Simulation summary

P63/mmc Co(0001) on P63/mmc MoTe2(0001) by r2SCAN+rVV10 (remark: this method failed a lab check: work of separation) -> work per unit area to separate the interface into two free surfaces 1.19 J m⁻²
CsCl-type SmRh(111)/monoclinic ditellurium pentoxide (10-1) interface, fit 2 by r2SCAN+rVV10 with HSE06 band edges (remark: this method failed a lab check: a barrier's change between two metals on one substrate; 4f levels left out) -> n-type Schottky barrier 0.252 eV, p-type Schottky barrier 3.08 eV
film of orthorhombic iron carbide (110) on trigonal CaMg<sub>2</sub>As<sub>2</sub>(10-11) by r2SCAN+rVV10 (remark: this method failed a lab check: work of separation) -> work per unit area to separate the interface into two free surfaces 1.50 J m⁻²
film of rhombohedral RbPrSe<sub>2</sub>(0001) on cubic silicon(111), fit 2 by r2SCAN+rVV10 -> closest atomic contact across the interface 3.43 angstrom
In<sub>x</sub>Ga<sub>1−x</sub>As (x = 0.1875)–Al<sub>0.125</sub>Ga<sub>0.875</sub>As<sub>0.8125</sub>Sb<sub>0.1875</sub> heterointerface on a (001) GaAs substrate by HSE06 with spin–orbit coupling -> E<sub>c</sub>(Al<sub>0.125</sub>Ga<sub>0.875</sub>As<sub>0.8125</sub>Sb<sub>0.1875</sub>) - E<sub>c</sub>(In<sub>0.1875</sub>Ga<sub>0.8125</sub>As) 0.311 eV, E<sub>v</sub>(In<sub>0.1875</sub>Ga<sub>0.8125</sub>As) - E<sub>v</sub>(Al<sub>0.125</sub>Ga<sub>0.875</sub>As<sub>0.8125</sub>Sb<sub>0.1875</sub>) -0.157 eV, computed energy gap of In<sub>0.1875</sub>Ga<sub>0.8125</sub>As 1.02 eV, computed energy gap of Al<sub>0.125</sub>Ga<sub>0.875</sub>As<sub>0.8125</sub>Sb<sub>0.1875</sub> 1.17 eV
antifluorite magnesium silicide (110)/tetragonal copper indium sulfide (110) interface by r2SCAN+rVV10 with HSE06 band edges -> E<sub>v</sub>(Mg<sub>2</sub>Si) - E<sub>v</sub>(CuInS<sub>2</sub>) 0.852 eV, E<sub>c</sub>(Mg<sub>2</sub>Si) - E<sub>c</sub>(CuInS<sub>2</sub>) 0.202 eV
Fm-3m Au(100) on R-3m KNdTe2(10-11), fit 2 by r2SCAN+rVV10 -> closest atomic contact across the interface 2.74 angstrom, interface dipole 1.52 eV
GaPtZr (P-62c) by r²SCAN -> mass density 11.23 g/cm³, energy above the convex hull of competing phases -86 meV/atom, E<sub>coh</sub> 5.82 eV/atom, DOS at E<sub>F</sub> 0.36 per eV per atom
WTe2 on PtTeS by r2SCAN+rVV10 with HSE06 band edges (remark: unreliable, as it has next to no gap; this method failed a lab check: barrier for holes) -> E<sub>v</sub>(PtTeS) - E<sub>v</sub>(WTe<sub>2</sub>) -1.34 eV
film of α2-Ti<sub>3</sub>Al(0001) on fcc thorium(110) by r2SCAN+rVV10 -> work per unit area to separate the interface into two free surfaces 2.78 J m⁻², closest atomic contact across the interface 2.64 angstrom, Φ(Ti<sub>3</sub>Al) − Φ(Th) 1.18 eV
AlCr on amorphous HfSiO4 by r²SCAN (remark: a learned potential made the glass) -> Φ<sub>m</sub> of the separated electrode 4.21 eV, unrelaxed interfacial separation energy per unit area 1.15 J m⁻²
film of monoclinic SrBi<sub>2</sub>O<sub>4</sub>(100) on tetragonal copper gallium sulfide (110) by r2SCAN+rVV10 -> work per unit area to separate the interface into two free surfaces 0.443 J m⁻², closest atomic contact across the interface 1.89 angstrom, interface dipole -2.52 eV